We ran DD-PBE0 on HSE06 geometries on the Li–Fe complex (LiGa–FeGa) in GaN (charge 0, spin 5/2, about C1 symmetry, nucleus: Ga with 4 N at 1.93 to 1.96 Å, 3.2 Å from the atom with the most spin) (remark: the ground state is unsure; may be spin-contaminated) and found that its quadrupole coupling eQVzz/h of ⁶⁹Ga is 11.5 MHz and its net spin on the atom (in its Voronoi cell) is 0.018 electrons.